{"compound": "reduced-density amorphous InGaZnO4 (ρ = 4.75 g cm⁻³)", "system": "Ga atom (bonded to 4 O at 1.82 to 1.89 Å), pristine, quenched model 8", "method": "r2SCAN", "remark": "such values missed their lab check; a learned potential made the glass", "quadrupole coupling C_Q of ⁷¹Ga [MHz]": -19.7, "field-gradient asymmetry η": 0.51}
{"compound": "amorphous Ga2O3", "system": "Ga atom (bonded to 4 O at 1.80 to 1.93 Å), pristine, quenched model 2", "method": "LAK on r2SCAN geometries", "remark": "such values missed their lab check; a learned potential made the glass", "quadrupole coupling C_Q of ⁷¹Ga [MHz]": 19.6}